compound & symmetry & method & result & measured \\
\hline
φ-AgIn2 & I4/mcm & AM05 & computed energy band gap 0.0 eV & band gap 0 eV (C16, a metal, no gap) \\
TiCo$_{2}$As$_{2}$ & P$\bar{3}$m1 & DFT (r2SCAN) & mean atomic volume 15 Å3/atom & - \\